First-principles data

1. gas-phase dissociation Et2O⁺ → CH3CHOCH2CH3⁺ + H, parent molecule: diethyl ether: ωB97M-V//ωB97X-D3(BJ) (remark: not checked against measurements) energy change on dissociation at 0 K 0.71 eV
2. clean Ge(001)-(2×1) with its surface layer replaced by Si, reaction Ge2H6(g) → GeH3* + GeH3* (dissociative adsorption; the two halves go to facing atoms of two dimer rows) at whichever two nearby dimer atoms give the lowest path (bare Si and bare Si), lateral cell area of 2.56 nm²: r2SCAN+rVV10 (remark: not checked against measurements; a state with two lone dangling bonds may have a lower, spin-polarized form) energy of the product relative to the separated reactants -2.37 eV
3. single Ga adatom on clean Si(100)-p(2×2) with buckled dimers: transition-state theory on rev-vdW-DF2 with r2SCAN+rVV10's prefactor (remark: the same calculation in r2SCAN+rVV10 missed its lab check on barriers; a lower route may have been missed) k_hop per path along the easiest direction (T = 25 °C) 620000 s⁻¹, k_hop per path along the easiest direction (T = 100 °C) 1.5e+07 s⁻¹, k_hop per path along the easiest direction (T = 250 °C) 5.4e+08 s⁻¹, k_hop per path along the easiest direction (T = 400 °C) 4e+09 s⁻¹
4. non-crystalline InGaZnO4, O atom (bonded to 1 In and 3 Zn; 2.77 Å from the defect) at an O vacancy holding two H (charge 0; as one H on metal and a hydroxyl; the missing O was bonded to 3 In; nearest metals In at 2.0 Å, In at 2.1 Å, In at 2.3 Å, Zn at 3.0 Å and Zn at 3.2 Å): r2SCAN (remark: such values missed their lab check; a learned potential made the glass; it may ionize in a larger cell; includes a lasting rearrangement of the glass) oxygen-17 quadrupolar coupling C_Q -1.38 MHz, EFG tensor asymmetry 0.27
5. bare Mo(110), reaction Hf(NMe2)4 → C8H23HfN4* + H* (by C-H scission; Hf(NMe2)4 = tetrakis(dimethylamido)hafnium) at a full inhibitor layer of trimethoxy(propyl)silane (bound by Si(nPr)(OMe)3 → SiC5H13O2* + CH2O* + ½ H2; 2.0 per nm²), less one molecule per cell,, 1.54 nm² cell, gas at 10 Pa: transition-state theory on r2SCAN+rVV10 (remark: not checked against measurements; assumes that the H is carried off; with estimated vibrations) log10 of the net rate per site in s⁻¹ at 150 °C, for this reaction in the absence of competing ones 3.0, log10 of the net rate per site in s⁻¹ at 250 °C, for this reaction in the absence of competing ones 1.2, log10 of the net rate per site in s⁻¹ at 350 °C, for this reaction in the absence of competing ones 0.1
6. TiI3 adsorbed on the Si/Ti-terminated Ti5Si3(0001) surface: rev-vdW-DF2 (remark: this method missed its lab check) adsorption energy (negative values indicate binding) -4.95 eV, E_f [reference phases: Ti(s), HI(g), H2(g)] -7.34 eV
7. aqueous-phase [Ce(HO2)3(H2O)3], roughly tricapped trigonal prismatic, doublet, ligand bound by 3 O and 3 OH, protonated at coordinated O ×3; ligand, in any protonation state: peroxide: ωB97M-V/SMD//B3LYP-D4 with no outer waters lowest Wiberg bond order from Ce to the ligand's O 0.52, highest Wiberg bond order from Ce to the ligand's O 0.54, lowest Wiberg bond order from Ce to the ligand's OH 0.24, highest Wiberg bond order from Ce to the ligand's OH 0.25, smallest WBI between Ce and a coordinated water molecule 0.25, max. WBI(Ce–OH2) 0.26
8. F-terminated α-Al2O3(0001) (15.3 F/nm²), ligand transfer F* + Si(CH3)3(NMe2) → NMe2* + SiF(CH3)3, which hands NMe2 to a top Al atom (originally bonded to 3 O and 3 F), A = 1.37 nm² per surface cell: HSE06-D3(BJ)//r2SCAN+rVV10 (remark: not checked against measurements; a surface atom is also pulled from its site) ΔE from separated reactants to adsorbed products, prior to desorption 1.46 eV
9. (111)-oriented polar orthorhombic Hf0.5Zr0.5O2 (space group Pca2_1) between short-circuited molybdenum-terminated MoN(0001) electrodes, 6-cation-layer film, cation-ordered, MoN electrodes (NiAs structure) strained to the film's lattice, monodomain, sharp interfaces, polarization referenced to the cubic fluorite phase: TASK on r2SCAN+rVV10 geometries (remark: not checked against measurements; the electrode is strained by up to 5.4%) electric field across the film thickness (negative when opposing the polarisation) -2.0 MV/cm
10. one Li atom on free-standing pristine monolayer 1T-PtS2: r2SCAN+rVV10 (remark: not checked against measurements) through-plane migration barrier across the sheet from the landing site 2.67 eV
11. the gas-phase reaction PMe2(OH) → PMe2 + OH: PBE0-D3(BJ) P-O bond length to the leaving ligand in the reactant 1.664 angstrom, total Wiberg-Mayer bond order to the dissociating ligand 0.83, relaxed bond stiffness (inverse compliance) of the bond being cleaved 399 N/m, Bader charge of the leaving ligand in the reactant -0.76 e, electronic dissociation energy with fragments kept at their geometries in the reactant 404 kJ mol⁻¹
12. isolated neutral B–Cr atom pair, lowest-energy state found, with respect to the isolated atoms: scalar-relativistic MP2 (remark: not checked against measurements) interaction energy ΔE_int at 1.4 Å 0.518 eV, interaction energy ΔE_int at 1.5 Å 0.472 eV, interaction energy ΔE_int at 1.6 Å 0.463 eV